Computed values

Pb₄GeTe₅ [I4]
functional: r2SCAN+rVV10
hole mass (harmonic mean over directions): 0.156 m_e

MgCd2Zn2Se5 [R3m]
functional: BLYP
hole mass (harmonic mean over directions): 0.312 m_e

Hg₂Zn₅Cd₃S₂Te₈ [P1]
functional: DFT (PBEsol)
hole mass (harmonic mean over directions): 0.137 m_e
energy of mixing from HgZn4STe4 and HgCd4STe4 in the I-4 structure: 2.882 meV/atom

Na₂LiSc₆Nb₃N₁₂ [Fmm2]
functional: r2SCAN+D3(BJ)
hole mass (harmonic mean over directions): 1.465 m_e
highest zone-centre vibration of the computed cell: 781.5 cm⁻¹
energy of mixing from LiSc2NbN4 and NaSc2NbN4 in the Fmm2 structure: 0.056 meV/atom

Li₂InGaS₄ [I4̄]
functional: PBEsol+D3(BJ)+SOC
hole mass (harmonic mean over directions): 0.628 m_e

Pd2Ge2S4TeSe [Cm]
functional: vdW-DF-cx
hole mass (harmonic mean over directions): 1.454 m_e
energy of mixing from PdGeS2Se and PdGeS2Te in the C2/m structure: 3.152 meV/atom

NaAg₃ZrSe₄ [P4̄3m]
functional: DFT (PBEsol)
hole mass (harmonic mean over directions): 0.604 m_e
shear modulus (Hill average): 10.26 GPa
Young's modulus (Hill average): 28.13 GPa
elastic constant C11: 60.22 GPa
elastic constant C12: 24.03 GPa
elastic constant C44: 6.89 GPa

SnLa₂PbO₆ [R3]
functional: DFT (PBEsol)
remark: doubtful
hole mass (harmonic mean over directions): 2.760 m_e